Simulation summary

According to r2SCAN+rVV10, SiO2(001) [P41212] deposited on orthorhombic InGaN2(010) [wurtzite (10-10)] has a work per unit area to separate the interface into two free surfaces of 2.50 J/m², a shortest interfacial contact distance of 1.73 angstrom and an interfacial dipole of 2.82 eV.